Calculated properties

Formula & Case & Method & Remark & Result \\
\hline
tetragonal P42/nmc Hf0.5Zr0.5O2 with Be substituting 3.12% of the cation sites and charge-compensating vacancies on 1.56% of the O sites & polar-phase (111) in-plane lattice, ε∥ = +2%, this phase in its lowest-energy epitaxial orientation, single quasirandom Zr16Hf15BeO63 supercell & HSE06 on r2SCAN+rVV10 geometries & not checked against measurements; the tetragonal cell is distorted, and is tetragonal only on average & theoretical band gap (counting any defect levels) 5.64 eV \\
elementary step CHNH2* + * → NH2* + CH* on Mo(110) & - & harmonic transition-state theory on optB88-vdW//rev-vdW-DF2 & the same calculation in rev-vdW-DF2 missed its lab check on barriers & log10 of the forward rate constant in s⁻¹ (200 °C) 7.8; log10 of the forward rate constant in s⁻¹ (300 °C) 8.8; log10 of the forward rate constant in s⁻¹ (400 °C) 9.6; log10 of the backward rate constant in s⁻¹ (300 °C, per site at unit coverages) -4.1 \\
α-AlF3(01-12) with one added AlF3 unit & ligand transfer F* + AlCl(CH3)2 → CH3* + AlFCl(CH3), which hands CH3 to the added Al atom (originally bonded to 5 F; already with 2 CH3 in place of as many F), 1.92 nm² cell & rev-vdW-DF2//r2SCAN+rVV10 & not checked against measurements & adsorption energy before reaction (negative if bound) -1.96 eV \\
SnCl4 + SiH2Cl2 → Sn(SiHCl2)Cl3 + HCl (silylation, gas phase) & - & transition-state theory with Eckart tunneling on ωB97M-V//ωB97X-D3(BJ) & not checked against measurements & log10 of the reaction probability per collision (100 °C, high-pressure limit) -34.8; log10 of the reaction probability per collision (200 °C, high-pressure limit) -28.5; log10 of the reaction probability per collision (300 °C, high-pressure limit) -24.4; log10 of the reaction probability per collision (400 °C, high-pressure limit) -21.4 \\
bare W(110) & bis(ethylcyclopentadienyl)ruthenium adsorbed on a full inhibitor layer of (dimethylamino)trimethylsilane (bound by SiMe3(NMe2) → SiC5H14N* + ½ H2; 2.0 per nm²), less one molecule per cell,, 1.48 nm² cell & r2SCAN+rVV10 & - & shortest distance from the molecule's C to the surface's W 2.31 Å; height of the precursor's Ru above the undisturbed layer's top heavy atom -0.6 Å; net Bader charge of the adsorbed molecule -0.56 e \\
amorphous In-Ga-Zn-O (In:Ga:Zn = 2:1:1) & O atom (bonded to 2 In and 1 Ga; 3.15 Å from the defect) at interstitial H (charge -1; as a hydroxyl; nearest metals Ga at 2.4 Å, In at 2.7 Å, In at 2.7 Å, In at 2.8 Å and In at 2.8 Å) & HSE06 on r2SCAN geometries & such values missed their lab check; a learned potential made the glass; metals trap two of the electrons, and in HSE06 such forms are almost never as stable as charge +1 & quadrupole coupling C_Q of ¹⁷O 5.02 MHz \\
amorphous oxide of In and Ga in the atomic ratio 2:1 & O atom (bonded to 3 In and 1 Ga; 3.00 Å from the defect) at interstitial H (charge -1; as H on metal; nearest metals In at 1.8 Å, In at 2.2 Å, In at 2.5 Å, In at 3.0 Å and In at 3.2 Å) & r2SCAN & not checked against measurements; a learned potential made the glass; usually not the lowest form at this charge; includes a lasting rearrangement of the glass; without the cell's charged background, about 0.2 eV higher per unit of positive charge; with the core hole its sign may differ & initial-state O 1s binding-energy shift (relative to its element's mean in the defect-free film) 0.25 eV; initial-state O 1s binding-energy shift (relative to the same atom without the defect) 0.44 eV \\
gaseous N,N'-dimethylacetamidine (HMe-amd) & N atom (bonded to H and 2 C), isolated molecule & RPBE ΔSCF on r2SCAN+rVV10 geometries & - & core-level N 1s binding energy (from the vacuum level, calibrated to one measured line) 405.06 eV; core-level N 1s binding-energy shift (relative to N bonded to 3 H in gaseous NH3) -0.46 eV \\
InP (F-43m) with Cd replacing 3.12% of the In atoms (6.1×10²⁰ cm⁻³) & ordered doping with neutral centers, lattice parameters constrained to undoped r2SCAN+rVV10 values, excluding spin-orbit coupling & r2SCAN & not checked against measurements & theoretical band gap of the undoped host 1.076 eV \\
a free-standing (110) film of 6 cation layers cut from tetragonal (P42/nmc) Hf0.5Zr0.5O2 & indexed on a 3.6 × 3.6 × 5.2 Å cell, Hf and Zr in alternate planes, 1×2 cell, bare, held to its symmetry & r2SCAN+rVV10 & not checked against measurements & energy of the crystal that it was cut from relative to the bulk monoclinic (P21/c) phase 94.9 meV per cation \\
a-SiO2 (1 OH per 6 Si, Si36O75H6 supercell) & reaction Si-OH + NH3 → Si-NH2 + H2O of one molecule with one Si-OH bond, for the bond with the lowest-energy transition state found & rev-vdW-DF2 on r2SCAN+rVV10 geometries & barely checked against measurements; the glass is a bond-switching model; probably about 0.2 eV too low, to judge by coupled cluster on molecules & activation barrier (from the molecule's lowest state beside the bond) 1.09 eV \\
Y_Hf–V_O pair at the 180° (100) DW in polar o-phase HfO2 (Pca2_1) & with the tetragonal pattern reversed and the polar layers in register, charge +1, defect at (0, 0, 0) and (0.25, -0.25, -0.25) of the non-polar parent's cell, 3-fold O site, one defect per 51 Å² of wall, wall moving with oxygen crossing the cation plane & r2SCAN+rVV10 & not checked against measurements & barrier for the same area of wall without the defect 0.097 eV \\
single Ta atom on suspended single-layer 1H-WS2 with one V_S in the top face & initial adsorption site, atom arriving from below & r2SCAN+rVV10 & this method missed its lab check & height above the sheet's mid-plane -3.07 Å \\
amorphous In-Ga-Zn oxide (In:Ga:Zn = 1:3:6) & O atom (bonded to 2 Ga and 2 Zn; 3.08 Å from the defect) at an O vacancy (charge 0; the missing O was bonded to 1 In, 1 Ga and 1 Zn; nearest metals Ga at 1.7 Å, In at 1.8 Å, Zn at 2.5 Å, Zn at 3.3 Å and Zn at 3.5 Å) & LAK on r2SCAN geometries & such values missed their lab check; a learned potential made the glass & quadrupole coupling C_Q of ¹⁷O -1.81 MHz \\
Ge(110) surface covered with adsorbed hydrogen & reaction SnCl4(g) + H* → SnCl3* + HCl(g) (exchange with a surface group; the two bonds swap partners) at a surface Ge atom, 1.36 nm² supercell & HSE06-D3(BJ)//r2SCAN+rVV10 with a ωB97M-V cluster correction & not checked against measurements & adsorption energy before reaction (negative if bound) -0.46 eV; reaction energy (from the separated reactants to the separated products) -0.44 eV; reaction energy (from the separated reactants to the adsorbed products, before desorption) -0.69 eV; desorption energy of the gaseous product 0.25 eV \\
Ru segregant at the O-terminated Rh(111)/SiO2(0001) coincidence interface (SiO2 as α-quartz) & most open Rh site, solute density 1/0.81 nm⁻², coincidence cell 13:4, twist 13.9°, ε(SiO2) = -1.5%, -1.5% & r2SCAN & not checked against measurements; an idealized interface, with no sites tried inside the SiO2 & segregation energy from a substitutional site in bulk Rh (negative if bound) 0.18 eV \\